Simulation summary

| crystal | symmetry | case | functional | remark | result | lab value |
|---|---|---|---|---|---|---|
| ordered Ga0.5Al0.5Sb | Cm, #8 | - | PET-MAD-S 1.6 (machine-learned potential) | - | E_form -0.25 eV per atom | - |
| Ti3CN2 (100) surface | C2/m, #12 | t_film = 4.5 Å | PBEsol | - | E_vac − EF 3.82 eV | - |
| Hf2P3I3 | Pm, #6 | nanosheet, 3-layer | PBE+D3(BJ) | doubtful: differences from other cells or methods may come from unequal k-meshes, smearings or other settings | cleaving energy 0.47 J m-2 | - |
| ScBiO3 | R3c, #161 | lead atom occupying a scandium lattice site, sublattice concentration 1/6 | LAK | - | cell spin magnetic moment 1 μ_B; maximum site-projected spin moment 0.231 μ_B | - |
| AlB5N6 | P-62m, #189 | - | rVV10 | - | calculated band gap Eg 3.75 eV | - |
| TiSnS4 | C2/m, #12 | nanosheet, number of layers: 1 | PBE+D3(BJ) | - | electron affinity 6.28 eV | - |
| Pb2SnS3 | P2_1/m, #11 | - | PBE | - | unit-cell edge length a 7.313 Å; b 4.210 Å; unit-cell parameter c 10.32 Å; density 6.576 g/cm³; average nearest-neighbor distance ⟨dNN⟩ 2.890 Å; conventional-cell β 90.19 degrees | - |
| Cr2S3 | R-3, #148 | - | SCAN | - | maximum site-projected spin moment 2.752 μ_B | ordered moment 1.36 μB (β, for Cr, 4.2 K, Cr II site) |
| rock-salt TiC | Fm-3m | - | PET-OMAD-S (machine-learned potential) | - | E_form -0.93 eV per atom | formation enthalpy -185 kJ/mol (NaCl type, 298 K) |
| SnO2 (100) surface | P4_2/nmc, #137 | t_film = 7.2 Å | r2SCAN | doubtful: it includes the strain energy of another functional's geometry | specific surface energy 1.19 J m-2 | - |
| As2Te3 | C2/m | sheet, 1 layer | PBE+D3(BJ) | - | average nearest-neighbor distance ⟨dNN⟩ 2.732 Å; thickness between the outermost atoms 6.112 Å; unit-cell edge length a 4.000 Å; b 9.900 Å | - |
| CuAuSn | I4/mmm | - | PBEsol | - | V/N 17.8 A^3/atom | - |